Within HSEsol, a 2D sheet of NiC4N2H8O4 (C2/m, monoclinic) (2-layer slab) is found to have a harmonic average of the effective mass of holes over crystal directions of 0.939 mₑ and a maximum site-projected spin moment of 1.724 μB.
Cd4SeTe3 (Amm2, orthorhombic) was studied in PBEsol+D3(BJ) (remark: doubtful: the gap is so narrow that the bands may be inverted), where its harmonic average of the effective mass of holes over crystal directions equals 0.121 mₑ.
Within DFT (PBEsol), Ba4AlIn3Sn4H4 (P3m1, trigonal) is found to have a harmonic average of the effective mass of holes over crystal directions of 0.074 mₑ and a ΔH_mix relative to BaInSnH (P3m1) and BaAlSnH (P3m1) of 1.409 meV/atom.
Within r2SCAN+rVV10, ScSbSe2Te (Cm) is found to have a harmonic average of the effective mass of holes over crystal directions of 0.295 mₑ.
K3Au3As2 (R-3m) was studied in r2SCAN meta-GGA (remark: doubtful), where its harmonic average of the effective mass of holes over crystal directions equals 0.520 mₑ.
Within rev-vdW-DF2, a sheet of Bi2O2ClBr (P4mm) (2 layers) (remark: doubtful) is found to have a harmonic average of the effective mass of holes over crystal directions of 1.171 mₑ.
zircon-type scandium vanadate was studied in DFT (PBEsol), where its harmonic average of the effective mass of holes over crystal directions equals 3.671 mₑ, its Voigt–Reuss–Hill shear modulus equals 45.69 GPa, its Hill-averaged Young's modulus equals 125.2 GPa, its C11 equals 269.7 GPa, its C12 equals 86.53 GPa and its C13 equals 109.3 GPa.
Within DFT (PBEsol), MgAg2GeS4 (I-4, tetragonal) is found to have a harmonic average of the effective mass of holes over crystal directions of 0.579 mₑ, a Voigt–Reuss–Hill shear modulus of 17.32 GPa, a Hill-averaged Young's modulus of 47.68 GPa, a C11 of 78.88 GPa and a C12 of 57.72 GPa.
K2Cd2STe2 (C2/m, monoclinic) was studied in OFR2, where its harmonic average of the effective mass of holes over crystal directions equals 0.532 mₑ.
Within r2SCAN meta-GGA, Rb2CdZn2S4 (C2/m) (remark: doubtful) is found to have a harmonic average of the effective mass of holes over crystal directions of 0.977 mₑ.
Within DFT-LDA, Ga2SnI6 (R3, rhombohedral) is found to have a harmonic average of the effective mass of holes over crystal directions of 1.294 mₑ.
Within HSE06 hybrid DFT, Nb2Ir2GaBi (I-42d, tetragonal) (remark: doubtful) is found to have a harmonic average of the effective mass of holes over crystal directions of 0.527 mₑ.
Mg3S2Te (Cm) was studied in DFT (PBEsol), where its harmonic average of the effective mass of holes over crystal directions equals 0.568 mₑ.
CsKLiAlH6 (F-43m, cubic) was studied in AM05, where its harmonic average of the effective mass of holes over crystal directions equals 0.667 mₑ, its Voigt–Reuss–Hill shear modulus equals 16.92 GPa, its Hill-averaged Young's modulus equals 41.93 GPa, its maximum phonon frequency at Γ (simulation cell) equals 1377 cm-1, its isotropic Poisson ratio (VRH) equals 0.239 and its polycrystalline longitudinal sound velocity equals 4.330 km/s.
Within r2SCAN+D3(BJ)-ATM, a 2D sheet of Sc2O2ClBr (Pmm2, orthorhombic) (1 monolayer) is found to have a harmonic average of the effective mass of holes over crystal directions of 1.121 mₑ.
TlCdSbCl6 (P312, trigonal) was studied in DFT (PBEsol), where its harmonic average of the effective mass of holes over crystal directions equals 1.714 mₑ, its Voigt–Reuss–Hill shear modulus equals 5.75 GPa, its Hill-averaged Young's modulus equals 15.59 GPa, its C11 equals 32.82 GPa and its C12 equals 20.85 GPa.
Within rVV10, a 2D sheet of germanium monoxide (GeO) (Imm2, orthorhombic) (2-layer slab) (remark: doubtful) is found to have a harmonic average of the effective mass of holes over crystal directions of 2.498 mₑ.
Within rev-vdW-DF2, Ge2ZnO2BrCl (P-1, triclinic) (remark: doubtful: two programs disagree under rev-vdW-DF2) is found to have a harmonic average of the effective mass of holes over crystal directions of 1.411 mₑ.
A 2D sheet of CaSb2F12 (C2, monoclinic) (2-layer slab) was studied in rVV10 (remark: doubtful), where its harmonic average of the effective mass of holes over crystal directions equals 5.156 mₑ.
Within TASK, NaAcPb2Se4 (I-4m2, tetragonal) is found to have a harmonic average of the effective mass of holes over crystal directions of 0.336 mₑ.
Within r2SCAN meta-GGA, Cu6V2S4Te3Se (Cm, monoclinic) is found to have a harmonic average of the effective mass of holes over crystal directions of 0.486 mₑ and a ΔH_mix relative to Cu3VS2Te2 (Cmm2) and Cu3VS2Se2 (Cmm2) of 0.426 meV/atom.
Mg3Zn3S5Se (Cm) was studied in r2SCAN meta-GGA, where its harmonic average of the effective mass of holes over crystal directions equals 0.538 mₑ.
Within rVV10, Cu2CrS4 (P-42m, tetragonal) (remark: doubtful: the gap is so narrow that the bands may be inverted) is found to have a harmonic average of the effective mass of holes over crystal directions of 0.823 mₑ.
Mg2AlIn3Te8 (C2) was studied in r2SCAN meta-GGA, where its harmonic average of the effective mass of holes over crystal directions equals 0.522 mₑ and its ΔH_mix relative to MgAl2Te4 (Ama2) and MgIn2Te4 (Ama2) equals 1.407 meV/atom.
MnZnF4 (P21/c, monoclinic) was studied in r2SCAN meta-GGA (remark: not the ground state; doubtful), where its harmonic average of the effective mass of holes over crystal directions equals 2.470 mₑ.
Within vdW-DF3-opt1, Pb2Zr3O8 (C2/m, monoclinic) is found to have a harmonic average of the effective mass of holes over crystal directions of 0.799 mₑ.
Zn2Cd3HgS4Se2 (P1, triclinic) was studied in r2SCAN meta-GGA, where its harmonic average of the effective mass of holes over crystal directions equals 0.305 mₑ and its ΔH_mix relative to Cd3Hg3S4Se2 (P1) and Zn3Cd3S4Se2 (P1) equals -4.814 meV/atom.
Within optB88-vdW, a sheet of HfZrS2Se2 (C2/m) (2 layers) is found to have a harmonic average of the effective mass of holes over crystal directions of 0.221 mₑ.
rhombohedral perovskite potassium niobate was studied in DFT-LDA, where its harmonic average of the effective mass of holes over crystal directions equals 1.662 mₑ.
Within r2SCAN meta-GGA, KRb4AuO2Te (P4/mmm, tetragonal) (remark: doubtful) is found to have a harmonic average of the effective mass of holes over crystal directions of 2.122 mₑ.
Mg4Ti2SiGeN8 (Pm, monoclinic) was studied in revTPSS, where its harmonic average of the effective mass of holes over crystal directions equals 1.572 mₑ and its ΔH_mix relative to Mg2TiSiN4 (Pmn21) and Mg2TiGeN4 (Pmn21) equals 1.810 meV/atom.
A sheet of AlGeTe3 (P-31m) (2 layers) was studied in r2SCAN meta-GGA, where its harmonic average of the effective mass of holes over crystal directions equals 0.232 mₑ.